Within PBE, a (1 0 0) slab of BaNi2P2 (I4/mmm) (5.9-Å-thick slab) is found to have a work function of 3.28 eV.

Within PBE, the (100) surface of TiNb (Cmmm) (9.8 Å film) is found to have a work function of 3.45 eV.